First-principles data

Q: What does PBEsol give for Ag2CaSrP2 (space group No. 164) (remark: without LO-TO splitting)?
A: The top optical phonon is 265 cm-1.

Task: estimate the PBEsol result for Fe3GaAl2 (space group P4/mmm) (remark: without LO-TO splitting).
Answer: top optical phonon 345 cm-1

Q: What does PBEsol give for Cd4BeS2Te3 (space group No. 160) (remark: without LO-TO splitting)?
A: The top optical phonon is 575 cm-1.

Q: What does PET-MAD-S 1.6 (machine-learned potential) give for ordered Be2Zr0.5Ti0.5 (space group No. 71) (remark: without LO-TO splitting)?
A: The top optical phonon is 608 cm-1.